First-principles data

optB88-vdW//rev-vdW-DF2 gives CHCHCHCHCHCO(ads) → CHCHCHCHCH(ads) + CO(ads) on Rh(100) (remark: not checked against measurements) a ΔEr (each adsorbed species calculated separately) of -0.44 eV.

HSE06-D3(BJ)//r2SCAN+rVV10 predicts that the reaction BH3(g) → BH2* + H* (dissociative adsorption; BH2 goes to the Ge atom and H to the Si atom) at the two atoms of one dimer (bare Si and bare Ge) on clean Si0.5Ge0.5(001)-(2×1) with ain-plane = a_Si (ε = −2.0%) (2.36 nm² surface cell) (remark: not checked against measurements; one random arrangement of the alloy; other bonds change too) has an E(product) − E(separated reactants) of -1.82 eV.

rev-vdW-DF2 predicts that the reaction cod* → cyclo[CH2CH2CHCHCH2CHCHCH]* + H* on Al/Cu-terminated η2-CuAl(001) (axes b < c < a) (cod: 1,5-cyclooctadiene) (remark: not checked against measurements) has a ΔEr (each adsorbed species calculated separately) of 0.24 eV.

r2SCAN+rVV10//rev-vdW-DF2 gives W(CH3)(CH)(ads) → W(CH3)(ads) + CH(ads) on W(110) (remark: this method puts whole depositions too far uphill) a ΔEr (each adsorbed species calculated separately) of 0.06 eV.

rev-vdW-DF2 predicts that Hf(NH3)Br3* → Hf(HBr)(NH2)Br2* on Hf/N-terminated HfN(100) (remark: this method puts whole depositions too far uphill; a structure isn't fully relaxed; a bond is so stretched that an adsorbate may be little more than its pieces) has a ΔEr (each adsorbed species calculated separately) of 1.13 eV.

RPBE//rev-vdW-DF2 predicts that the reaction Al(CH3)3* → Al(CH3)2* + CH3* on Al-terminated θ-CuAl2(001) precovered with 3.8 (Cp) per nm² (surface cell area 1.83 nm²) (remark: this method puts whole depositions too far uphill; the surface itself rearranges; an adsorbed state may be short-lived; the search may have missed a lower arrangement of the layer) has a ΔEr (each adsorbed species calculated separately) of 1.51 eV.

optB88-vdW//rev-vdW-DF2 gives the reaction Al(acac)(CH3)2* → Al(acac)(CH3)* + CH3* on Al-terminated Ni2Al3(10-11) (acac: acetylacetonate) (remark: this method puts whole depositions too far uphill) a ΔEr (each adsorbed species calculated separately) of -0.33 eV.

optB88-vdW//rev-vdW-DF2 predicts that the dissociation of adsorbed CoI into adsorbed Co and adsorbed I on Co/Si-terminated CoSi2(110) (remark: this method puts whole depositions too far uphill) has a ΔEr (each adsorbed species calculated separately) of -0.22 eV.

r2SCAN+rVV10//rev-vdW-DF2 predicts that the reaction HCOOH* → COOH* + H* on Mo(110) precovered with 6.2 O per nm² (1.12 nm² cell) (remark: not checked against measurements) has a ΔEr (each adsorbed species calculated separately) of -0.47 eV.

HSE06-D3(BJ)//r2SCAN+rVV10 gives the etch step (*Ge)SiCl3 + *Si-Cl → *Ge-*Si + SiCl4(g), where the two that stay were already bonded before the step (SiCl4 leaving, with a neighbour's Cl; once the site has reacted with 2 Cl2; Ge in place of two of the site's Si neighbours) on (2×1) Si(100) with Cl on every dimer atom, one each (1.18 nm² surface cell) (remark: not checked against measurements; includes the strain of a crowded layer; the atom is taken from another neighbour than the equation's) a reaction energy to the separated products, at the best site found of -1.21 eV.

HSE06-D3(BJ)//r2SCAN+rVV10 gives the etch step (*Ge)2GeCl2 → the surface without it + GeCl2(g) (GeCl2 leaving; once the site has reacted with 1 HCl) on (2×1) Ge(100) with one hydrogen atom chemisorbed on each atom of the surface dimers (1.28 nm² surface cell) (remark: r2SCAN+rVV10 missed its lab check on desorption) a reaction energy (products separated) of 2.89 eV and a desorption energy of the gas-phase product of 0.83 eV.

optB88-vdW//rev-vdW-DF2 gives the dissociation of adsorbed CH3CH2OH into adsorbed CH3CHOH and H on O-precovered Ru(0001) (9.8 O atoms per nm²) (surface cell area 1.02 nm²) (remark: not checked against measurements) a ΔEr (each adsorbed species calculated separately) of 0.90 eV.

RPBE//rev-vdW-DF2 predicts that the reaction CH3CCH* → CH3CC* + H* on Al-terminated NiAl(100) (remark: not checked against measurements) has a ΔEr (each adsorbed species calculated separately) of 0.52 eV.

r2SCAN+rVV10//rev-vdW-DF2 predicts that F–Si bond scission of SiF* to F* + Si* over Ir(100) (remark: not checked against measurements) has a ΔEr (each adsorbed species calculated separately) of 1.71 eV.

optB88-vdW//rev-vdW-DF2 predicts that the reaction Ti(CH3)Cl* → Ti(CH3)* + Cl* on Si/Ti-terminated Ti5Si3(0001) (remark: this method puts whole depositions too far uphill; the program warned about an electronic state) has a ΔEr (each adsorbed species calculated separately) of -0.39 eV.

rev-vdW-DF2 predicts that the reaction Pt(CH3)(cod)* → Pt(cod)* + CH3* on Pt(111) (cod: 1,5-cyclooctadiene) (remark: this method puts whole depositions too far uphill) has a ΔEr (each adsorbed species calculated separately) of -0.84 eV.

HSE06-D3(BJ)//r2SCAN+rVV10 gives the reaction O-SiH2(NHtBu)* + HCOOH → O-SiH2(O2CH)* + tBuNH2 (co-reactant's ligand exchange; following O-H* + SiH2(NHtBu)2 → O-SiH2(NHtBu)* + tBuNH2; the grafted Si is bonded to one O of the surface) on (101) face of α-cristobalite (SiO2) bearing 4.9 single silanols (≡Si–OH) per square nanometre (1.63 nm² supercell) (remark: not checked against measurements; the by-product is still bonded) an energy of reaction with all products still adsorbed, relative to the isolated reactants of -0.42 eV and a desorption energy of the gas-phase product of 0.45 eV.

RPBE//r2SCAN+rVV10 gives the ligand transfer F* + BCl3 → Cl* + BFCl2, which hands Cl to a top Sc atom (originally bonded to 5 F; already with 1 Cl in place of as many F) on fivefold site on the (100) surface of ScF3 (1.62 nm² surface cell) (remark: not checked against measurements; other bonds change too; the product has a lower form) a net reaction energy including product desorption, relative to the separated reactants of 0.42 eV and a product desorption energy of -0.45 eV.

PBE0-D3(BJ) on r2SCAN+rVV10 geometries gives the reaction Si-O + HBr → Si-Br + H-O of one molecule with one Si-O bond in vitreous Si4O5N2 (one bond selected for low ETS, r = 1.62 Å, θ(Si–O–Si) = 132°, nearest neighbors of attacked Si: 2 O and 2 N, of leaving O: 2 Si) (remark: the same calculation in r2SCAN+rVV10 missed its lab check on reaction energies; a learned potential made the glass; the attacked bond doesn't fully break) an energy of the product minus that of the free molecule plus the empty glass of 0.07 eV.

r2SCAN+rVV10 gives the reaction Me* + H* → CH4 (ligand's removal by adsorbed hydrogen; following CH4 → Me* + H*) on bare Al(111) surface (1.10 nm² surface cell) (remark: not checked against measurements) an overall reaction energy, products separated of -0.73 eV, a reaction energy ΔE before by-product desorption, products adsorbed of -0.83 eV and a desorption energy of the gaseous product of 0.10 eV.

r2SCAN+rVV10//rev-vdW-DF2 predicts that SiH3Cl* scission to SiH2Cl* + H* on Si-terminated PtSi (011) (axis convention b < a < c) precovered by 5.1 F nm⁻² (surface cell area 1.58 nm²) (remark: not checked against measurements; the surface itself rearranges; the layer rearranges into a higher form than its reference, and a lower one may exist; the products may have a lower form, or attract) has a ΔEr (each adsorbed species calculated separately) of 0.74 eV.

r2SCAN+rVV10//rev-vdW-DF2 gives surface decomposition of CH3CHCH* to CH3CCH* + H* on the Si termination of Mo5Si3(110) (remark: not checked against measurements) a ΔEr (each adsorbed species calculated separately) of -0.54 eV.

RPBE//rev-vdW-DF2 predicts that cyclo[CH2CH2CH2CH2CH2]* → cyclo[CH2CH2CH2CH2CH]* + H* on Al/Ru-terminated RuAl(110) (remark: not checked against measurements) has a ΔEr (each adsorbed species calculated separately) of 0.15 eV.

rev-vdW-DF2 predicts that the reaction Zn(Me-amd)(C2H5)* → Zn(Me-amd)* + C2H5* on Ni(111) (Me-amd: N,N'-dimethylacetamidinate) (remark: this method puts whole depositions too far uphill) has a ΔEr (each adsorbed species calculated separately) of 0.11 eV.

ωB97M-V//r2SCAN+rVV10 predicts that the ligand transfer F* + AlCl(CH3)2 → Cl* + AlF(CH3)2, which hands Cl to a top La atom (originally bonded to 9 F; already with 1 Cl in place of as many F) on LaF3 surface with (0001) orientation (1.33 nm² surface cell) (remark: not checked against measurements; other bonds change too; the ligand ends on another atom) has a net reaction energy including product desorption, relative to the separated reactants of -0.41 eV.

RPBE//rev-vdW-DF2 gives loss of I from adsorbed Al(N(CH3)2)I to the Al-terminated (110) surface of D023 ZrAl3, leaving Al(N(CH3)2)* (remark: this method puts whole depositions too far uphill) a ΔEr (each adsorbed species calculated separately) of 0.28 eV.

r2SCAN on r2SCAN+rVV10 geometries predicts that the reaction Ge-Se + HBr → Ge-Br + H-Se of one molecule with one Ge-Se bond in amorphous GeSe2 (at one 2.39 Å bond picked for a low transition state, with the attacked Ge bonded to 4 Se, and the leaving Se to 2 Ge at an angle of 103° to the bond) (remark: the same calculation in r2SCAN+rVV10 missed its lab check on reaction energies; a learned potential made the glass; counted from a lower form of the glass) has an energy of the product minus that of the free molecule plus the empty glass of 0.25 eV.